Q: What does r2SCAN-D4//ωB97X-D3(BJ) give for the protolytic elimination of HF from MoF5 + HCOOH to form Mo(HCOO)F4 in the gas phase (remark: the same calculation in ωB97M-V missed its lab check on activation energies; a lower saddle may exist)?
A: The activation enthalpy at 298 K (from separated reactants, doublet path) is -12.2 kJ/mol.

Q: What does HSE06 on r2SCAN geometries give for ruthenium interstitial in amorphous MgAl2O4 (defect charge 0, energetically preferred site of each cell, arithmetic mean over cells) (remark: not checked against measurements; a learned potential made the glass)?
A: The solution energy (against a free Ru atom) is -1.44 eV.

Task: estimate the rev-vdW-DF2 result for the reaction Rh(acac)(cod)* → Rh(cyclo[CH2CH2CHCHCH2CHCHCH])(acac)* + H* on Rh(211) precovered with 5.6 Al per nm² (1.78 nm² cell, acac: acetylacetonate, cod: 1,5-cyclooctadiene).
Answer: C-H distance in the transition state (breaking bond) 1.63 Å, magnitude of the transition state's imaginary frequency (rigid slab) 865 cm-1, net Bader charge on the adsorbate in the transition state -1.32 e and zero-point correction to the forward barrier -0.21 eV

Task: estimate the LDA on r2SCAN+rVV10 geometries result for a free-standing (0001) film of 7 cation layers cut from wurtzite (P63mc) ZnO (2×2 cell, with 2 × (OH⁻ added on the positive face and H⁺ added on the negative face), doped with 1 Mg for Zn per 36 Å² cell, dopants in the middle layers) (remark: not checked against measurements; sensitive to the arrangement of H; its sign can depend on which middle layer the dopants took).
Answer: change on doping in the vacuum-level step (polarization's positive face minus polarization's negative face) 0.02 eV

Task: estimate the PBEsol ΔSCF on r2SCAN+rVV10 geometries result for a Zr atom (bonded to 4 N, and to F of the surface) of intact adsorbed Zr(NMe2)4 on α-cristobalite SiO2(101) slab with a surface F density of 4.9 atoms/nm² (adsorption density 0.61 nm⁻²) (remark: its lab check passed, but had no case like this; its calibration, in a metal, may not carry over; at best metastable, as a reacted form is lower; less sure for a transition metal in a compound).
Answer: core-level Zr 3d5/2 binding energy (from the vacuum level of the adsorbate-free surface, calibrated to one measured line) 186.08 eV

Q: What does G0W0@ωB97X-D3(BJ)//ωB97X-D3(BJ) give for gaseous Hf(OMe)4(NCMe) (name: (acetonitrile)tetramethoxohafnium) (remark: not checked against measurements)?
A: The binding energy of occupied level 7 (counted from the highest, with levels of like energy grouped) is 14.4 eV, the binding energy of occupied level 8 (counted from the highest, with levels of like energy grouped) is 14.4 eV, the binding energy of occupied level 9 (counted from the highest, with levels of like energy grouped) is 14.6 eV, the binding energy of occupied level 10 (counted from the highest, with levels of like energy grouped) is 14.8 eV, the binding energy of occupied level 11 (counted from the highest, with levels of like energy grouped) is 14.9 eV and the binding energy of occupied level 12 (counted from the highest, with levels of like energy grouped) is 15.7 eV.

Q: What does harmonic transition-state theory on optB88-vdW//rev-vdW-DF2 give for CCCHCHCC* dissociation into CCHCHCC* and C* on Ir(100) (remark: the same calculation in rev-vdW-DF2 missed its lab check on barriers)?
A: The log10 of the forward rate constant in s⁻¹ (200 °C) is -0.7, the log10 of the forward rate constant in s⁻¹ (300 °C) is 1.7, the log10 of the forward rate constant in s⁻¹ (400 °C) is 3.4 and the log10 of the backward rate constant in s⁻¹ (300 °C, per site at unit coverages) is 1.2.

Q: What does RPBE give for a Mn adatom on Al(111) (adsorption only, no surface reaction) (remark: the same calculation in r2SCAN+rVV10 missed its lab check)?
A: The binding energy against the free atom (positive if bound) is 1.85 eV.

Task: estimate the HSE06 ΔSCF on r2SCAN+rVV10 geometries result for a Cl atom (bonded to Ga of the surface) of reacted AlCl3 (split into AlCl2 (on Ga and O) and Cl (on Ga)) on bare β-Ga2O3 (010) surface (adsorption density 0.73 nm⁻²) (remark: not checked against measurements; the surface is metastable, as it has a lower form; other products may be lower).
Answer: core-level Cl 2p3/2 binding-energy shift (relative to Cl bonded to Al in gaseous AlCl3) -2.18 eV

Task: estimate the r2SCAN-D4/SMD//B3LYP-D4 result for H3PO4-promoted Si–N hydrolysis of the silicon nitride model cluster SiF3-NHSi(OH)3 in water (second alternative to the lowest reaction path found, via an associative mechanism, 3 extra explicit waters, c(etchant) = 1 mol/L) (remark: this method missed its lab check; ωB97M-V's Si-N barriers are far below those from measured etch rates).
Answer: Gibbs energy barrier at 25 °C (largest rise from the reactants or any minimum reached first) 59.1 kJ/mol

Q: What does r2SCAN+rVV10 give for a gain peak (mostly the Si-H stretch of SiH bonded to three Si) in the infrared difference spectrum (after less before, reacting groups only, field normal to the surface, 20 cm-1 line width) of the step Si-H* + Ru(EtCp)(dmpd) → Si-Ru(EtCp)* + Hdmpd (dmpd = 2,4-dimethylpentadienyl) on Si(100)-(2×1), with one H on each dimer atom (1.2 nm² cell) (remark: not checked against measurements; the product may have lower forms)?
A: The infrared intensity gained (per cell, as that of one line of the same height) is 42 km/mol.

Q: What does HSE06-D3(BJ) on r2SCAN+rVV10 geometries give for HfSSe on ZrS2 with the S plane at the interface (S-Hf-Se upward), AbC BcA stacking (stacking order: bottom → top, anions: uppercase, in-plane lattices: strained to match) (remark: not checked against measurements; sensitive to the layer spacing, which this method didn't relax)?
A: The energy relative to AbC AbC stacking is 30.75 meV per unit cell.

Q: What does DFT-HSE06 give for an O vacancy near the interfaces of HfO2 over SiO2 on Si(001) (2.8 Å into the amorphous HfO2 from interface 3, the second interface of SiO2 with HfO2, at a site bonded to 4 Hf, Fermi level at the VBM of Si, against O2 molecules) (remark: one site in one model; the defect moves or rebonds away from this site; a lower structure may be missing; not checked against measurements)?
A: The formation energy (charge +2) is 4.75 eV.

Task: estimate the r2SCAN on HSE06 geometries result for In on Sn's site next to In on Sn's site in rutile SnO2 in P42/mnm (charge +1, spin 3/2, about C1 symmetry, nucleus: In with 6 O at 2.07 to 2.30 Å, part of the defect, 2.29 Å from the atom with the most spin) (remark: a lower, rearranged state exists; a state with opposed spins is lower; the ground state is unsure; the isotropic part lacks core polarization).
Answer: isotropic ¹¹⁵In hyperfine coupling a -36.9 MHz and axial ¹¹⁵In hyperfine coupling b (A∥ = a + 2b) -0.67 MHz

Q: What does r2SCAN+rVV10 give for Cl on the Mo site at the coincidence interface between the (110) face of tetragonal MoSi2 and two graphene layers (solute density one per 0.71 nm², 4:13 coincidence cell, 13.9° rotation, graphene strained by 2.1% and 1.8%) (remark: not checked against measurements; an idealized interface, with no sites tried inside the graphene)?
A: The free-surface segregation energy from a substitutional site in bulk MoSi2 (negative if bound) (solute on the MoSi2 fracture surface) is -6.85 eV.

Task: estimate the RPBE//rev-vdW-DF2 result for the reaction Ni(tmeda)* → Ni* + tmeda* on Si-terminated NiSi2(111) precovered with 15.6 Ni per nm² (1.15 nm² cell, tmeda: tetramethylethylenediamine) (remark: this method puts whole depositions too far uphill).
Answer: reaction energy (each species adsorbed separately) 0.09 eV